Simulation summary

With r2SCAN meta-GGA, we obtain for ZrSn4O10 [P-1] a modulus of rigidity of 97 GPa and a Young modulus of 252 GPa.
With r2SCAN+rVV10, we obtain for Tb3CuSnSe7 [P63] a modulus of rigidity of 26 GPa and a Young modulus of 68 GPa.
With r2SCAN meta-GGA, we obtain for Y4AlN3 [P63/mmc] a modulus of rigidity of 83 GPa and a Young modulus of 202 GPa.
With r2SCAN+rVV10, we obtain for Hf2Ge [I4/mcm] a modulus of rigidity of 105 GPa and a Young modulus of 254 GPa.